Calculated properties

When monoclinic InLiO8W2 [No. 15] is calculated with r2SCAN meta-GGA, the magnetic moment per atom is 0.0 μB per atom.

When triclinic O12V2Y5 [No. 2] is calculated with r²SCAN+U, the density is 5.07 g/cm^3 and the energy relative to competing phases is 10 meV atom⁻¹.